DFT results

W4Mn in I4/m
functional: HSE06
N(E) within ~0.2 eV of E$_{F}$: 0.507 states/eV per atom
spin polarization near the Fermi level: 6.85 %
largest single-site spin moment (m$_{max}$): 3.623 μB

tetragonal BaCu$_{2}$GaSe$_{4}$ (barium copper gallium selenide) in I-42m, neutral gallium antisite on the selenium site, supercell of 32 atoms
functional: r2SCAN+D3(BJ)-ATM
N(E) within ~0.4 eV of E$_{F}$: 0.279 states/eV per atom

rhombohedral intermetallic PdNiCu$_{2}$(10-10) in R-3m, film thickness 6.0 Å
functional: PBEsol
surface energy γ: 1.99 J/m²

η2-AlCu in C2/m, gallium substituting for copper (site 2 of 3), x_Ga = 10%
functional: PBEsol
N(E) within ~0.4 eV of E$_{F}$: 0.238 states/eV per atom